Simulation summary

| Formula | Space group | Case | Method | Remark | Result | experiment |
|---|---|---|---|---|---|---|
| ZrNiSi | F-43m | - | r2SCAN | - | net spin moment 0.00 Bohr magnetons per atom | - |
| Pb3Cu2Si2S8 | C2 | - | r2SCAN+rVV10 | - | average electron effective mass 0.60 m₀ | - |
| thallium oxychloride | P4/nmm | - | r2SCAN+rVV10 | - | atomic volume 16.9 Å3/atom | - |
| CdBeSi2Se6 | C222 | - | r2SCAN+rVV10 | - | atomic volume 23.6 Å3/atom | - |
| Cd(bipyridine)[Pt(CN)4] | - | - | VASP (PBE-D3) | - | energy released on binding SO2 64.3 kJ/mol; energy released on binding N2O 29.6 kJ/mol; mass density 1.33 g/cm³; maximum diameter of a sphere that can diffuse through 4.3 Å | - |
| InSe doped to 10^20 cm⁻³ with zinc and grown at 600 °C in 10^0 bar of hydrogen with the anion chemical potential a fraction 0.8 of the way from the anion-poor to the anion-rich limit | - | - | VASP (PBEsol with hybrid band edges) | - | log10 of the p-type carrier density in 1/cm³ 15.85 | - |
| calcium magnesium tungstate | P2_1/c | - | r2SCAN+rVV10 | - | net spin moment 0.00 Bohr magnetons per atom | - |
| RbLuS2 | R-3m | - | HSE06 | - | calculated minimum direct band gap 4.12 eV | - |
| ZrRhAs | F-43m | (100) surface | r2SCAN+rVV10 | - | VBM depth below vacuum (semi-local functional) 4.37 eV; semi-local DFT electron affinity (EA) 2.89 eV | - |
| Al2PAs on +0%-strained Ga2PAs (cation first) | - | - | Our DFT code (PBE) | positive if it keeps its carrier in the second material | valence-band lineup 0.486 eV; offset between the conduction band minima -0.352 eV | - |
| ScPd2Ga | Fm-3m | (110) surface | PBE | - | E_vac − EF 4.01 eV | - |
| rhombohedral BaTiO3 | R3m | - | r2SCAN | - | mass density 5.94 g/cm³; ΔE vs. competing phases -41 meV atom⁻¹; cohesive energy per atom 6.46 eV/atom | BaTiO3 (perovskite, P4mm): density 6.02 g/cm³ |
| ⅔ CH3 + ⅓ H on Ge(111) at +0.5% strain | - | - | PBEsol | - | grafting energy E_graft 0.305 eV per site | - |
| CsCaP | P4/nmm | - | HSE06 | - | calculated VBM–CBM gap 2.37 eV | - |
| GaSb, doped with 10^19 cm⁻³ Zn, grown at 650 °C with anion share 0.5 | - | - | VASP (PBEsol) | - | log10 of the p-type carrier density in 1/cm³ 19.53; acceptor level EA 0.0105 eV; log10 of the compensating charge density in e/cm³ 14.59; base-10 logarithm of the equilibrium solubility in cm⁻³ 20.66; supersaturation of the dopant -0.719 eV | - |
| La2C2O | P4/nmm | - | r2SCAN+rVV10 | - | atomic volume 17.4 Å3/atom | - |
| yttrium oxybromide | P4/nmm | - | r2SCAN | - | atomic volume 21.1 Å3/atom | - |
| YSnI | P4/nmm | - | r2SCAN+rVV10 | - | net spin moment 0.00 Bohr magnetons per atom | - |
| SnMo6Se8 Chevrel phase | - | - | r2SCAN | - | net spin moment 0.00 Bohr magnetons per atom | - |
| K2H7F9 | P1 | - | r2SCAN+rVV10 | - | net spin moment 0.00 Bohr magnetons per atom | - |
| SiC: 4H-SiC with 2 Cl and 1 H added, in charge state +2, structure 56ae7e | - | - | Our DFT code (PBEsol) | - | E − E_initial -0.79 eV | - |
| Ba3Ca2ThSi3 | P4/nmm | - | PBE | - | mass density 4.49 g/cm³; ΔE vs. competing phases 77 meV atom⁻¹; cohesive energy per atom 3.64 eV/atom; total DOS at the Fermi energy 0.52 per eV per atom | - |
| La3Tl (1 1 1) | Pm-3m | - | PBE | - | specific surface energy 0.71 J m-2 | - |
| Ni2Ga2Si | P3m1 | - | r2SCAN | - | mass density 7.21 g/cm³; ΔE vs. competing phases 42 meV atom⁻¹; cohesive energy per atom 4.31 eV/atom; total DOS at the Fermi energy 0.22 per eV per atom | - |